At the HSE level, Au2 Ga1 Sn2 (Cmc2<sub>1</sub>, No. 36) shows a volume per atom of 24.2 Å^3/atom.

At the CHGNet 0.3.0 (machine-learned potential) level, N1 Nb1 O2 Pb1 (P4/mmm, No. 123) shows an elastic stiffness constant C<sub>44</sub> of 48.20 GPa, a polycrystalline Poisson's ratio ν (Hill average) of 0.346, an aggregate compressional wave velocity V<sub>P</sub> of 5.505 km s⁻¹, a polycrystalline transverse sound velocity of 2.669 km s⁻¹ and a Debye temperature from elastic wave velocities of 371.8 K.

At the HSE level, ScYSe3 (P21/m) shows a heat of formation of -2.01 eV per atom.

At the PET-MAD-S 1.6 (machine-learned potential) level, Hg1 In4 Se3 (P2/c, No. 13) (remark: without LO-TO splitting) shows a top zone-centre optical mode of 131 1/cm.